Calculated properties

With r2SCAN meta-GGA, we obtain for the (210) surface of MgCdS2 in Pna21 a surface energy γ of 0.53 J/m2.

With r2SCAN meta-GGA, we obtain for orthorhombic vanadium tungsten oxide V3W2O12 in Pbcn a bulk elastic modulus of 90 GPa.

With r²SCAN+U, we obtain for SrV10O15 in Cmce (remark: the magnetic order is undecided) a net spin moment of 0.00 Bohr magnetons per atom.

Calculations on hexagonal sodium arsenide Na3As in P6_3/mmc with r²SCAN+rVV10 yield a bulk elastic modulus of 26 GPa. Experimentally, Na3As (P63/mmc) has a bulk modulus of 24.5 GPa (α).

With r2SCAN meta-GGA, we obtain for monoclinic Ga15N15OTc in Cm a largest atomic magnetic moment of 2.73 μB, a spontaneous magnetization of 0.00 T and a magnetic energy difference ΔE = E_other − E_FM (lowest-energy other order) of -4 meV per magnetic atom.

With r2SCAN meta-GGA, we obtain for a (110)-oriented surface of orthorhombic gadolinium scandium oxide Gd3ScO6 in Cmc2_1 a VBM depth below vacuum of 5.33 eV.

Calculations on MgMnN2 in Pnma with r2SCAN meta-GGA yield a largest atomic magnetic moment of 2.46 μB, a spontaneous magnetization of 0.00 T and a magnetic energy difference ΔE = E_other − E_FM (lowest-energy other order) of -27.4 meV per magnetic atom.

With r²SCAN+rVV10, we obtain for orthorhombic cesium zinc tin sulfide Cs2ZnSnS4 in Fddd an atomic volume of 31.5 Å^3/atom.

With HSE06 hybrid DFT, we obtain for orthorhombic IrMgO8SbSnZn in P2_12_12_1 a net spin moment of 0.00 Bohr magnetons per atom.

Calculations on monoclinic BaBiKO6W in P2_1/m with r2SCAN meta-GGA yield a net spin moment of 0.00 Bohr magnetons per atom.

With r²SCAN+U, we obtain for cubic perovskite CrO3Sr a net spin moment of 0.00 Bohr magnetons per atom.

Calculations on Co8Pt16BP3 in Pmm2 with r2SCAN meta-GGA yield a crystallographic density D_x of 15.40 g cm⁻³, a decomposition energy (negative if stable) of 88 meV per atom, a cohesive energy of the solid of 5.36 eV per atom and a density of states at the Fermi level of 0.48 per eV per atom.

Calculations on tetragonal ordered HgGe0.5Si0.5As2 in I-4 with HSE06 hybrid DFT yield a theoretical band gap E_g of 0.08 eV.

With the study of a defect (r²SCAN, against HSE06's band edges), we obtain for a vacancy on the O sublattice (V_{O}) in thorutite (O6ThTi2) an E_form (mid-gap Fermi level, growth conditions favoring the defect) of -1.17 eV.

With r2SCAN meta-GGA, we obtain for Sc4CoNi4Si in P4/m an atomic volume of 14.6 Å^3/atom.

With r²SCAN+rVV10, we obtain for hexagonal copper antimonide Cu3Sb in P6_3/mmc an enthalpy of formation of 0.08 eV per atom. As measured, Cu3Sb (phase not stated) has a formation enthalpy of -2.5 kcal/mol (298 K).

Calculations on the (10-13) surface of FeMoN2 in P63/mmc with RPBE yield an adsorption energy of atomic oxygen at the GGA-RPBE level of -1.19 eV, a RPBE adsorption energy of CO of -1.32 eV and a DFT-RPBE adsorption energy of atomic oxygen minus that of CO of 0.12 eV.

Calculations on monoclinic cobalt boride CoB2 in P2_1/m (spin-restricted) with r2SCAN meta-GGA yield an enthalpy of formation of -0.04 eV per atom.

Calculations on Hf2N2Po in Immm with r²SCANh yield a net spin moment of 0.00 Bohr magnetons per atom.

With r2SCAN meta-GGA, we obtain for tetragonal B2CMn2Y in I4/mmm an atomic volume of 12.2 Å^3/atom.

With r2SCAN meta-GGA, we obtain for tetragonal Mg-Ni compound Mg3Ni2 in P4/mbm a net spin moment of 0.00 Bohr magnetons per atom.

With r2SCAN meta-GGA, we obtain for rhombohedral hafnium titanium carbide HfTi2C2 in R-3m a crystallographic density D_x of 7.53 g cm⁻³, a decomposition energy (negative if stable) of 71 meV per atom, a cohesive energy of the solid of 7.03 eV per atom and a density of states at the Fermi level of 0.55 per eV per atom.

With r²SCAN+U, we obtain for orthorhombic strontium copper tin oxide Sr7Cu16SnO24 in Pmm2 a shear modulus of 45 GPa and a modulus of elasticity in tension of 118 GPa.

With HSE06 hybrid DFT, we obtain for monoclinic lithium manganese oxide Li2Mn2O7 in C2/c a theoretical band gap E_g of 1.75 eV.

With HSE06 hybrid DFT, we obtain for rhombohedral Ba2O6SbTa in R3 a theoretical direct band gap of 4.09 eV, a theoretical E_gap with SO coupling of 3.52 eV, a crystallographic density D_x of 6.80 g cm⁻³ and a decomposition energy (negative if stable) of 116 meV per atom.

Calculations on rhombohedral La-Ni compound La9Ni38 in R-3m with r2SCAN meta-GGA (remark: the magnetic order is undecided) yield a largest atomic magnetic moment of 0.49 μB, a spontaneous magnetization of 0.19 T, a magnitude of the spin polarisation P at the Fermi energy of 50 % and a magnetic energy difference ΔE = E_other − E_FM (lowest-energy other order) of 0.0 meV per magnetic atom.

With r2SCAN meta-GGA, we obtain for a (100)-oriented surface of cubic potassium bismuth protactinium oxide K2BiPaO6 in Fm-3m a surface energy γ of 1.02 J/m2.

Calculations on monoclinic hafnium tin osmium oxide Hf18Sn5OsO48 in C2 with r2SCAN meta-GGA yield an enthalpy of formation of -3.24 eV per atom.

Calculations on monoclinic lithium beryllium oxide Li2BeO2 in P2_1/c with r2SCAN meta-GGA yield a net spin moment of 0.00 Bohr magnetons per atom.

Calculations on a vacancy on the O sublattice (V_{O}) in orthorhombic calcium terbium scandium oxide CaTbScO4 in Pnma with the study of a defect (r²SCAN, against HSE06's band edges) yield an O vacancy formation energy under O-poor conditions with the Fermi level at mid-gap of -1.90 eV.

With r2SCAN meta-GGA, we obtain for trigonal Ni-Au-Al compound Ni43Au14Al2 in P-3 (remark: the magnetic order is undecided) a net spin moment of 0.49 Bohr magnetons per atom.

With HSE06 hybrid DFT, we obtain for trigonal C6FeN6Sn2 in P-3 a theoretical direct band gap of 4.87 eV.